Simulation summary

r²SCAN predicts that Lu2O6PbSr (P21, monoclinic) has a density of 8.91 g/cm³, an energy above competing phases of 63 meV/atom and a cohesive energy of 5.87 eV/atom.
PBE predicts that VCrB (Cmcm) has a density of 6.32 g/cm³, an energy above competing phases of 52 meV/atom, a cohesive energy of 5.79 eV/atom and a states at Fermi level of 0.46 per eV per atom.
r²SCAN predicts that LiFePt2 (P4/mmm) has a density of 13.98 g/cm³, an energy above competing phases of -5 meV/atom, a cohesive energy of 4.90 eV/atom and a states at Fermi level of 0.31 per eV per atom.
r²SCAN+D4 gives Te2IBr (C2/m) a density of 5.11 g/cm³ and an energy above competing phases of 9 meV/atom.
r²SCAN+rVV10 gives Ag2NaS3Sb (Cc, monoclinic) a density of 4.69 g/cm³, an energy above competing phases of 85 meV/atom and a cohesive energy of 3.21 eV/atom.
r²SCAN+U gives HMn2O4 (P21, monoclinic) a density of 4.74 g/cm³, an energy above competing phases of 43 meV/atom and a states at Fermi level of 0.14 per eV per atom.
r²SCAN+rVV10 predicts that Cl3Sc2 (C2/m, monoclinic) has a density of 2.93 g/cm³, an energy above competing phases of -8 meV/atom and a cohesive energy of 4.55 eV/atom.
r²SCAN+U gives CrF7Tc (Cmmm, orthorhombic) a density of 3.98 g/cm³ and an energy above competing phases of 64 meV/atom.
r²SCAN predicts that Al2HTi6 (P-3m1, trigonal) has a density of 4.25 g/cm³, an energy above competing phases of 9 meV/atom, a cohesive energy of 4.53 eV/atom and a states at Fermi level of 0.59 per eV per atom.
r²SCAN gives BeBr4N2Si2 (P21, monoclinic) a density of 3.53 g/cm³ and a cohesive energy of 4.23 eV/atom.
r²SCAN gives C4GeTa4W (P-6m2, hexagonal) a density of 14.10 g/cm³, an energy above competing phases of 105 meV/atom, a cohesive energy of 7.86 eV/atom and a states at Fermi level of 0.37 per eV per atom.
r²SCAN predicts that Cd2Cl6CsTl (P-6m2, hexagonal) has a density of 4.38 g/cm³, an energy above competing phases of 33 meV/atom and a cohesive energy of 2.80 eV/atom.
r²SCAN gives Cu3MoO6 (P-1, triclinic) a density of 5.45 g/cm³, an energy above competing phases of 56 meV/atom and a cohesive energy of 4.67 eV/atom.
r²SCAN+rVV10 gives ordered Sn0.25Si0.75S2 (P1, triclinic) a density of 2.75 g/cm³ and a cohesive energy of 4.21 eV/atom.
r²SCAN predicts that NiMnS2 (P3m1) has a density of 4.21 g/cm³, an energy above competing phases of 119 meV/atom and a cohesive energy of 4.13 eV/atom.
r²SCAN predicts that LaMnNP (P4/nmm, tetragonal) has a density of 6.62 g/cm³, an energy above competing phases of 16 meV/atom, a cohesive energy of 5.07 eV/atom and a states at Fermi level of 0.12 per eV per atom.
r²SCAN+rVV10 predicts that LiGaTe2 (Pna21) has a density of 4.66 g/cm³, an energy above competing phases of -15 meV/atom and a cohesive energy of 3.13 eV/atom.
r²SCAN+rVV10 predicts that NaCuTe (P4/nmm) has a density of 5.37 g/cm³, an energy above competing phases of 30 meV/atom and a cohesive energy of 3.16 eV/atom.
r²SCAN gives Cs2Fe2O3Se (Pma2) a density of 4.68 g/cm³, an energy above competing phases of 10 meV/atom and a cohesive energy of 4.29 eV/atom.
PBE gives Th2Ir3Si5 (Ibam) a density of 11.22 g/cm³, an energy above competing phases of -44 meV/atom, a cohesive energy of 6.74 eV/atom and a states at Fermi level of 0.24 per eV per atom.
r²SCAN+rVV10 predicts that RbSb2 (C2/m, monoclinic) has a density of 4.55 g/cm³, an energy above competing phases of -21 meV/atom and a cohesive energy of 2.54 eV/atom.
r²SCAN gives Zr2Pd3AgIn2 (R3m) a density of 9.59 g/cm³, a cohesive energy of 4.53 eV/atom and a states at Fermi level of 0.59 per eV per atom.
r²SCAN+U gives FeMoO3 (R3c, rhombohedral) a density of 5.96 g/cm³ and an energy above competing phases of 26 meV/atom.
r²SCAN+rVV10 predicts that ITe3Zr2 (P2/m, monoclinic) has a density of 6.12 g/cm³, an energy above competing phases of 40 meV/atom, a cohesive energy of 4.53 eV/atom and a states at Fermi level of 0.44 per eV per atom.